When orthorhombic zinc beryllium oxide (Zn2BeO3) in Imm2 is calculated with r²SCAN, the a-axis hole mass mh,a is 0.57 mₑ, the c-axis hole effective mass is 2.1 mₑ and the hole effective mass along the b axis is 17 mₑ.
We ran r²SCAN on tetragonal potassium thallium fluoride (KTl3F6) in I4/m and found that its hole effective mass in the ab plane is 3.2 mₑ and its c-axis hole effective mass is 1.4 mₑ.
We ran r²SCAN+rVV10 on rhombohedral InBr3 (indium(III) bromide) in R-3 and found that its hole effective mass in the ab plane is 2.6 mₑ and its c-axis hole effective mass is 4.3 mₑ.
When monoclinic cesium cadmium ruthenium chloride (CsCdRuCl6) in C2 is calculated with r²SCAN+rVV10, the c-axis hole effective mass is 6.2 mₑ and the hole effective mass along the b axis is 26 mₑ.
We ran r²SCAN+U+rVV10 on monoclinic MnBrCl in C2/m and found that its hole effective mass along the b axis is 0.63 mₑ, its hole effective mass at 8° from the c* axis is 23 mₑ and its valence-band hole effective mass at an angle of 8° to a is 32 mₑ.
We ran r²SCAN+rVV10 on monoclinic C6H6S6 in P2_1/c and found that its valence-band hole effective mass at an angle of 2° to a is 3.6 mₑ, its hole effective mass along the b axis is 3.7 mₑ and its hole effective mass at 2° from the c* axis is 29 mₑ.
We ran r²SCAN on triclinic ordered CuIn0.75Al0.25Se2 in P1 and found that its hole mass mh at 25 degrees from [1−10] is 0.83 mₑ, its valence-band hole effective mass at an angle of 13° to a is 0.93 mₑ and its hole mass mh at 12 degrees from [1−1−1] is 0.98 mₑ.
When monoclinic potassium bismuth scandium selenide (K2BiScSe4) in P2/m is calculated with r²SCAN+rVV10, the valence-band hole effective mass at an angle of 2° to a is 0.41 mₑ, the hole effective mass along the b axis is 1.5 mₑ and the hole effective mass at 2° from the c* axis is 4.9 mₑ.
When Fe13O15 in P-1 is calculated with r²SCAN+U, the valence-band hole effective mass at an angle of 12° to a is 28 mₑ.
When orthorhombic terbium manganese oxide (TbMn2O5) in Pbam is calculated with r²SCAN+U, the a-axis hole mass mh,a is 4.3 mₑ and the c-axis hole effective mass is 4.3 mₑ.
We ran r²SCAN+rVV10 on P-copper tungsten sulfide and found that its hole effective mass in the ab plane is 1.2 mₑ and its c-axis hole effective mass is 1.1 mₑ.
When DyHoCBr2 in P3m1 is calculated with r²SCAN+rVV10, the hole effective mass in the ab plane is 1.1 mₑ and the c-axis hole effective mass is 22 mₑ.